Crystal	Symmetry	Theory	Result
NaGd(CN2)2	R-3m	DFT-r2SCAN	formation energy -0.7 eV per atom
cubic Mn₃Si	Pm3̄m	DFT-r2SCAN	magnetic moment per atom 0.4 μB per atom